Simulation summary

Formula  Space group  System  Method  Conduction-band effective mass [m0]
trigonal AlInN2  P3m1  uniaxial [1-100] strain of +2.25%  GLLB-SC  0.19